We ran DFT (r2SCAN) on NbGaSb [P4/nmm] and found that its C_abs/V of a small sphere in water (400–700 nm) is 8.4 μm²/μm³ and its C_abs/V of a small sphere in water (700–1350 nm) is 6.5 μm²/μm³.